| compound | space group | case | theory | remark | result |
|---|---|---|---|---|---|
| acetic acid adsorbed on bare bixbyite Y2O3(111) | - | molecular adsorption, coverage 0.52 nm⁻² | r²SCAN+rVV10 | at best metastable, as a reacted form is lower in r2SCAN+rVV10 | minimum O-Y distance between adsorbate O and surface Y 2.27 angstrom; minimum C-O distance between adsorbate C and surface O 1.42 angstrom; largest-magnitude change in C-O bond length on adsorption (signed) 0.247 angstrom; maximum change in C–C bond length upon adsorption 0.016 angstrom; largest-magnitude change in O-H bond length on adsorption (signed) -0.007 angstrom |
| Ir | Fm-3m | freestanding (111) thin film (t = 0.67 nm), 3 monolayers | RPBE on rescaled r²SCAN geometries | not checked against measurements | per-atom excess energy E_exc vs. bulk (0 K) 0.570 eV per atom; (E − E_bulk)/A at 0 K (A the nominal surface area) 2.09 J m⁻² |
| gas-phase electron-impact dissociative ionization WF₃ + e⁻ → F⁺ + WF₂ + 2e⁻ | - | - | B2GP-PLYP-D3(BJ)//ωB97X-D3(BJ) | not checked against measurements; a ground state's spin is unsure | 0 K thermochemical limit for the reaction 22.59 eV |
| NiAl intermetallic | Pm-3m | Si-on-Ni substitution | RPBE on r²SCAN geometries | not checked against measurements | heat of solution of silicon (references: bulk Si and bulk Ni) 1.98 eV |
| dried amorphous SiO2, with strained, exposed Si and 1.4 free OH per nm² | - | Ru atom (bonded to H and 10 C) of intact adsorbed (2,4-dimethylpentadienyl)(ethylcyclopentadienyl)ruthenium, coverage 0.69 per nm² | PBEsol ΔSCF on r²SCAN+rVV10 geometries | its lab check passed, but had no case like this; one small patch, and a learned potential made the glass; the surface is metastable, as it has a lower form; its calibration, in a metal, may not carry over; less sure for a transition metal in a compound | Ru 3d5/2 XPS peak position on a binding-energy scale zeroed at the adsorbate-free surface's vacuum level and calibrated with one measured line 287.41 eV |
| (111)-oriented bixbyite In₂O₃ with a clean surface | - | reaction In* + 3 HCl(g) + 2 PMe3(g) → In vacancy holding 3 H + InCl3(PMe3)2(g) at a top In atom (originally bonded to 5 O), surface unit cell of 1.78 nm² | rev-vdW-DF2//r²SCAN+rVV10 | not checked against measurements | energy change of the overall reaction per etched atom -3.59 eV |
| dissociation of adsorbed CH₂ into adsorbed CH and H on Ru(0001) | - | - | harmonic transition-state theory on optB88-vdW//rev-vdW-DF2 | the same calculation in rev-vdW-DF2 missed its lab check on barriers | log10 of the rate constant of the forward reaction in s⁻¹ at 200 °C 12.7; log10 of the rate constant of the forward reaction in s⁻¹ at 300 °C 12.8; log10 of the rate constant of the forward reaction in s⁻¹ at 400 °C 12.8; log10(k_rev/s⁻¹) at 300 °C, per site at unit coverages 7.4 |
| aqueous cleavage of the Si-O bond of Si(OPO(OH)2)(OSiH3)2-OSiH3 (a cluster model of SiO2) by HF with H3O⁺ | - | 3 additional explicit water molecules, 1 M preassociated etchant, associative pathway | LC-ωPBE-D3(BJ)/SMD//B3LYP-D4 | this method missed its lab check; the change with temperature is unreliable | log10 of the per-bond transition state theory rate in s⁻¹ at 80 °C with 1 M preformed etchant complex 3.7 |
| amorphous InGaZnO4 of low density (5.24 g/cm³) | - | O atom (bonded to 1 In, 1 Ga and 2 Zn at 1.96 to 2.19 Å), defect-free, quenched sample 6 | HSE06 on r²SCAN geometries | such values missed their lab check; a learned potential made the glass | ¹⁷O NMR quadrupolar coupling parameter C_Q -1.56 MHz |
| Ti(OMe)4 adsorbed on TiN(111), with a full layer of NH in the places of the next N | - | molecular adsorption, coverage 1.08 nm⁻² | r²SCAN+rVV10 | not checked against measurements; an idealized termination; counts from the monomer, though the vapour can be largely dimers | electronic adsorption energy ΔE_ads, exothermic negative -0.70 eV |
| Co adatom on a free-standing 1H-NbS₂ monolayer containing a single top-layer S vacancy | - | adsorption from the upper side, relaxed | rev-vdW-DF2 | the same calculation in r2SCAN+rVV10 missed its lab check | atom height above the monolayer mid-plane 1.70 angstrom |
| silicon dangling bond back-bonded to three silicon atoms near the interface of Al₂O₃ with Si(001) | - | 0.9 Å into the Si from interface 1, the upper (001) face of Si against Al2O3, total charge 0, reaction: Si• + H2 → Si-H + H | r²SCAN + transition-state theory with a kT/h prefactor | one path at one site in one model; the bonds that change differ from those named; the released atom ends up bonded, not free; the same calculation in HSE06 missed its lab check | log10 of the ZPE-corrected forward rate constant in s⁻¹ at 125 °C 2.4; log10 of the ZPE-corrected forward rate constant in s⁻¹ at 400 °C 6.9; log10 of the ZPE-corrected reverse rate constant in s⁻¹ at 125 °C -4.3; log10 of the ZPE-corrected reverse rate constant in s⁻¹ at 400 °C 3.0 |
| amorphous Al₂O₃ surface of 7.2 OH/nm² carrying the O-WF₅* product of the WF₆ step O-H* + WF₆ → O-WF₅* + HF | - | reaction WF5* + H2 → WHF4* + HF, 1.11 nm² surface unit cell | HSE06-D3(BJ)//r²SCAN+rVV10 | not checked against measurements; one patch of a glass that a learned potential made; the precursor's own reaction is doubtful; the slab has a lower form | energy barrier with respect to the adsorbed state 1.73 eV; apparent barrier (transition state vs. separated reactants) 1.58 eV; reaction energy from the separated reactants to the adsorbed products 0.51 eV; reaction energy including product desorption, relative to the separated reactants 1.33 eV; byproduct desorption energy, E_des 0.82 eV |
| initially bare rutile TiO2(110), after replacing 1.7 O per nm² by 2 F each | - | reaction O(surface) + 2 HF(g) → 2 F(surface) + H2O(g), 1.15 nm² cell | rev-vdW-DF2//r²SCAN+rVV10 | not checked against measurements; a rebuilt layer, which a real surface needn't reach; sensitive to the slab's thickness | avg. reaction energy, zero to current coverage -1.74 eV; average ΔE of reaction over the coverage range from 0.9 per nm² to the present coverage -1.67 eV |
| wurtzite GaN | P63mc | Cd on Ga's site next to Si on Ga's site, net spin 1 μB at charge +1 and 0 μB at charge 0 | DD-r²SCAN | such values missed their lab check | vertical emission energy for recombination of a conduction band electron with the defect in charge state +1 2.80 eV; vertical photoionisation energy for hole release from charge state +1 0.89 eV |
| gaseous SiHI2 | - | name: diiodosilyl radical | ωB97X-D3(BJ) | - | zero-point energy 0.271 eV |
| gas-phase SiHFBrI fragmenting into SiHFI and atomic bromine | - | - | ωB97M-V//ωB97X-D3(BJ) | not checked against measurements | BDE at 0 K 3.98 eV |
| clean Si0.75Ge0.25(001)-2×1 | - | band of the symmetric Si-Cl stretch of Cl bonded to Si (mixed with the Si-Si stretch of SiH bonded to two Cl and Si; one mode per cell) at the reacting site after the step SiH2Cl2(g) → SiHCl2* + H* (at the two atoms of one dimer (bare Si and bare Si)), 2.4 nm² supercell | r²SCAN+rVV10 | the product may have lower forms | ν̃_harm 535 1/cm |
| monoclinic HfO₂ | - | As-on-O substitution, on O bonded to 3 Hf at 2.08 Å on average, magnetization 0 μB per cell at charge +3 and 1 μB per cell at charge +2, not the lowest-energy form at charge +3 | HISS | it has rearranged away from the named sites; one charge is never the lowest (negative U); such values missed their lab check | vertical emission energy for recombination of a conduction band electron with the defect in charge state +3 1.46 eV; vertical electron photoionization energy of the defect in charge state +2 5.04 eV |
| free-standing (-101) slab of monoclinic (P21/c) Hf₀.₅Zr₀.₅O₂ with 8 cation layers | - | alternating Hf and Zr planes, 1 HF adsorbed per 35 Å² cell on each surface | r²SCAN+rVV10 | not checked against measurements; sensitive to the arrangement of H; the k-mesh can miss a band edge | IP (average of both sides) 7.63 eV; E_vac − E_CBM averaged over both faces 3.23 eV; theoretical band gap Eg (counting any surface states) 4.41 eV |
| gas-phase reaction ReCp(C2H4)(CO)2 → ReCp(C2H4)(CO) + CO | - | - | CCSD(T)//PBE0-D3(BJ) | not checked against measurements | reaction enthalpy for bond cleavage at 298 K 234.1 kJ/mol |
| the aqueous cleavage of the Al-O bond of Al(OH)2(H2O)-OAl(OH)2(H2O) (a cluster model of Al2O3) by H3PO4 | - | 3 further explicit waters, etchant at 1 mol/L, a path on which the metal first binds the new group | PBE0-D3(BJ)/SMD//B3LYP-D4 | this method missed its lab check; the metal has fewer neighbors than in many solids, so may react far more easily than its film; the metal may hold too few waters; ωB97M-V's barriers on metals are below measured ones; forms with a further bridge, which can be much lower, were left out | ΔG‡ at 25 °C (maximum rise in G from the reactants or any prior minimum) 46.3 kJ/mol; decadic logarithm of the Eyring–Polanyi rate per bond in s⁻¹ at 25 °C with etchant at 1 mol dm⁻³ 4.7 |
| wurtzite AlN doped with 8.33% Cr on the cation sites | - | fully relaxed, one Al₄₄Cr₄N₄₈ SQS, uniform switching through the layered hexagonal (P6_3/mmc) structure | r²SCAN+rVV10 | this method missed its lab check; an electronic state is unsure; real films switch at far lower fields | Ec (intrinsic, max. path slope, forward) 24.2 MV/cm; backward intrinsic coercive field (maximum-slope estimate from the switching path) 23.7 MV/cm |
| H + Pb system (two neutral atoms in free space) | - | lowest-energy state found, separate α and β spatial orbitals | scalar-relativistic r²SCAN | - | N↑ − N↓ at 0.7 Å separation 3; N↑ − N↓ at 0.8 Å separation 3; N↑ − N↓ at 0.9 Å separation 1; N↑ − N↓ at 1 Å separation 1; N↑ − N↓ at 1.1 Å separation 1; N↑ − N↓ at 1.2 Å separation 1 |
| gas-phase dissociative ionization e⁻ + ZrF4(NHMe2) → ZrF3(NHMe2) + F⁺ + 2 e⁻ | - | - | r²SCAN-D4//ωB97X-D3(BJ) | not checked against measurements | 0 K thermochemical limit for the reaction 24.26 eV |
| the gas-phase oxidative addition Rh(EtCp) + NH3 → RhH(EtCp)(NH2) | - | - | PW6B95-D3(BJ)//ωB97X-D3(BJ) | the same calculation in ωB97M-V missed its lab check on activation energies | Δ‡H at 298 K (singlet PES, referenced to separated reactants) 22.2 kJ/mol |
| CH₃I adsorbed on Al-terminated theta-CuAl₂(001) | - | - | detailed balance with unit sticking on optB88-vdW//rev-vdW-DF2 | the same calculation in rev-vdW-DF2 missed its lab check on binding energies | log10 k_des(200 °C) in s⁻¹ 9.3; log10 k_des(300 °C) in s⁻¹ 10.2; log10 k_des(400 °C) in s⁻¹ 10.7 |
| a-In–Ga–Zn–O with cation ratio In:Ga:Zn = 4:1:1 | - | O atom (bonded to 3 In and 1 Zn; 2.89 Å from the defect) at interstitial H (charge -1; as H on metal; nearest metals In at 1.8 Å, In at 2.5 Å, In at 2.9 Å, Zn at 3.3 Å and Zn at 3.5 Å) | HSE06 on r²SCAN geometries | such values missed their lab check; a learned potential made the glass; usually not the lowest form at this charge; includes a lasting rearrangement of the glass | ¹⁷O NMR quadrupolar coupling parameter C_Q -2.74 MHz |
| 4H-SiC | P63mc | Mg on C's site, 4H polytype, quasi-cubic (k) C site, neutral, Mg relaxed off the site, like an interstitial beside a vacancy, 1e20 defects/cm³, averaged over directions | r²SCAN + T-matrix and Boltzmann transport | this method missed its lab check | phonon thermal conductivity degradation (T = 300 K) 61 %; 300 K thermal resistivity rise due to defects 3.7 m K/kW |
| CsCl-type RuSi | - | - | rev-vdW-DF2 | - | volume 12.6 Å^3/atom |
| Si | - | H–vacancy defect pair (Hᵢ–V_Si), lowest formation energy configuration for each q | r²SCAN | the spin is unsure | trap level Et − Ev (0/-) 0.55 eV; pressure dependence of the (0/-1) level above EV, d(ET − EV)/dP 5 meV/GPa; shift per unit pressure of the (0/-1) trap depth measured from the conduction band edge, EC − ET -23 meV/GPa |
| amorphous Al2SiO5 | - | reaction Al-O + HF → Al-F + H-O of one molecule with one Al-O bond, at one 1.75 Å bond picked as typical, with the attacked Al bonded to 4 O, and the leaving O to 3 Al at angles of 93° and 146° to the bond | r²SCAN+rVV10 | a learned potential made the glass; other bonds change too; rough, as the saddle's unstable mode wasn't resolved; a higher saddle may lie on the way | zero-point energy correction to the transition-state energy relative to the free gas and the empty glass 0.02 eV |